Task: estimate the rev-vdW-DF2 result for Al(C2H5)I2 adsorbed on Al-terminated D023-ZrAl3(110) (remark: some starts fell apart, so it may be short-lived).
Answer: shortest Al-Zr distance (adsorbate Al, surface Zr) 2.89 Å, shortest Al-Al bond length at the adsorbate/surface interface 3.01 Å, shortest I-Al distance (adsorbate I, surface Al) 2.69 Å, Al-C bond length of the adsorbed species 2.00 Å, internal C-C bond length of the adsorbate 1.53 Å and maximum Al–I bond distance in the adsorbate 2.98 Å